Calculated properties

Calculations on a Ge dangling bond (backed by two Si and one Ge) near the interface of SiO2 on relaxed Si0.5Ge0.5(001) (0.5 Å into the Si0.5Ge0.5 from interface 2, total charge +1, reaction: Ge-H + H in a bond of the channel → bare Ge + H2) with DFT-r2SCAN (remark: one path at one site in one model; the reactants have a lower arrangement; the same calculation in HSE06 missed its lab check) yield a ΔE of the initial state vs. lone neutral DB, free H2 and one hole at E_VBM(Si0.5Ge0.5) of 0.41 eV.